Calculated properties

r2SCAN+rVV10 run on Bi2 Pb2 S1 Te4 [P-3m1, No. 164] finished: net magnetic moment = 0.00 μB/atom
GW (G₀W₀@r2SCAN) run on F3 K1 [R-3m, No. 166] finished: theoretical band gap = 7.43 eV
r2SCAN+rVV10 run on As7 K4 Li3 O42 Te7 [P312, No. 149] finished: formation energy = -1.45 eV/atom
DFT-r2SCAN run on monocalcium aluminate (CaAl2O4) [P-1, No. 2] finished: formation energy = -3.31 eV/atom; vs measured: CaAl2O4 (orthorhombic): formation enthalpy = -2326 kJ/mol
DFT-PBE run on B2 Be1 Fe2 [P4/mbm, No. 127] finished: net magnetic moment = 0.40 μB/atom
DD-r2SCANH with spin-orbit coupling run on KAu3S2 [P-3m1] finished: theoretical band gap = 2.56 eV
DFT-r2SCAN run on C2 Mg1 Ti3 [P6_3/mmc, No. 194] finished: density = 3.87 g/cm³, cohesive energy = 5.88 eV/atom, states at Fermi level = 0.40 per eV per atom
DFT-HSE06 run on Cd5 Cs2 S6 [Pm, No. 6] finished: theoretical band gap = 1.84 eV
DFT-r2SCAN run on NaB2F7 [Pc] finished: bulk modulus = 7 GPa
DFT-r2SCAN run on Na2Au3Sn [P63/mmc], no spin finished: formation energy = -0.34 eV/atom
DFT-PBE run on Cr3FeB2 [Fdd2] finished: volume = 9.2 Å³/atom
r2SCAN+rVV10 run on Co1 Cu1 O5 Sr1 Y1 [P4mm, No. 99] finished: net magnetic moment = 0.00 μB/atom
r2SCAN+rVV10 run on tin dichloride difluoride (SnCl2F2) [I4/mmm, No. 139] finished: density = 3.20 g/cm³, cohesive energy = 3.53 eV/atom
DFT-r2SCAN run on Er1 S2 [I4/mmm, No. 139] finished: formation energy = -1.87 eV/atom
DFT-r2SCAN run on As2 Th1 Zn1 [I4/mcm, No. 140] finished: volume = 21.5 Å³/atom
DFT-PBE run on Ti3HgN [Pm-3m] finished: formation energy = -0.87 eV/atom